{"compound": "Na2FeO4", "space_group": "Cmcm", "system": "Mg substituting for Na (6-fold site), 25% Mg", "method": "r²SCAN+rVV10", "net spin magnetic moment per cell [μ_B]": 5, "largest local spin magnetic moment μ_spin [μ_B]": 1.731}
{"compound": "indium aluminum gallium sulfide (In2AlGaS6)", "space_group": "R3", "method": "PET-MAD-S 1.6 (machine-learned potential)", "mean atomic volume [Å3/atom]": 19.8}
{"compound": "InGa2P2As", "space_group": "Imm2", "system": "Si incorporated on the As sublattice (Si_As), substituted fraction x = 1/5", "method": "DFT-PBEsol", "calculated maximum gap around the Fermi energy [eV]": 0.548, "calculated energy gap between occupied and unoccupied states [eV]": 0.000}
{"compound": "NaTlGeF6", "space_group": "F-43m", "method": "DFT-PBEsol", "remark": "without LO-TO splitting", "maximum zone-center phonon frequency (no LO-TO splitting) [cm^-1]": 609}